Simulation summary

- Sr2Ir4InGe3 (P-4m2), point defect Vac_Ir^{0} (site 2 of 3), cell size N_atoms = 30: r2SCAN mean outward shift of the defect site's first shell of neighbours -0.099 Å, largest shift of a host atom 0.127 Å
- CaFeOSe (Pnma), neutral Ca vacancy, 32-atom cell: r2SCAN mean outward shift of the defect site's first shell of neighbours 0.343 Å, largest shift of a host atom 0.371 Å
- HfPd5In4 (P4/mmm), point defect Hf_Pd^{0} (site 2 of 3), cell size N_atoms = 40: r2SCAN mean outward shift of the defect site's first shell of neighbours 0.045 Å, largest shift of a host atom 0.164 Å
- ZrNbGa (P4/nmm), point defect Ga_Zr^{0}, cell size N_atoms = 24: r2SCAN mean outward shift of the defect site's first shell of neighbours 0.031 Å, largest shift of a host atom 0.045 Å
- Sr2TiPd3As4 (P-4m2), point defect Pd_Ti^{0}, cell size N_atoms = 40: r2SCAN mean outward shift of the defect site's first shell of neighbours 0.116 Å, largest shift of a host atom 0.152 Å
- Pd4CuIn (C2/m), point defect Cu_Pd^{0} (next to 2 Cu, 3 In and 7 Pd), cell size N_atoms = 36: r2SCAN mean outward shift of the defect site's first shell of neighbours -0.029 Å, largest shift of a host atom 0.130 Å
- Ga7AlAsSb7 (R3m), neutral Sb-on-Ga antisite (site 6 of 7), 48-atom cell: PBEsol mean outward shift of the defect site's first shell of neighbours 0.263 Å, largest shift of a host atom 0.338 Å
- Sc2Ni3Si (P63/mmc), point defect Vac_Ni^{0}, cell size N_atoms = 36: r2SCAN mean outward shift of the defect site's first shell of neighbours 0.011 Å, largest shift of a host atom 0.050 Å
- LaPt3Sn (P4mm), point defect Vac_Pt^{0} (10-fold site), cell size N_atoms = 30: r2SCAN mean outward shift of the defect site's first shell of neighbours -0.052 Å, largest shift of a host atom 0.297 Å
- YHfGe (P4/nmm), point defect Y_Hf^{0}, cell size N_atoms = 24: r2SCAN mean outward shift of the defect site's first shell of neighbours 0.056 Å, largest shift of a host atom 0.057 Å
- ZnB2CrO6 (R-3), point defect Zn_Cr^{0}, cell size N_atoms = 40: r2SCAN mean outward shift of the defect site's first shell of neighbours 0.124 Å, largest shift of a host atom 0.139 Å
- Ca5Mg (P4/mmm), point defect Vac_Ca^{0} (site 3 of 3), cell size N_atoms = 24: r2SCAN mean outward shift of the defect site's first shell of neighbours -0.033 Å, largest shift of a host atom 0.072 Å